Calculated properties

compound  symmetry  system  functional  computed band gap [eV]
Ti2V2C3  C2/m  -  HISS  0.00
CaS2O6  R3  -  r2SCAN  6.33
FeCo6Ni2  -  (001) thin film, about 10 Å thick (on the ordered crystal's own axes), with Pt for the outermost Co  HSE06  0.00
orthorhombic BaIrAs2  Cmcm  -  HSEsol  0.00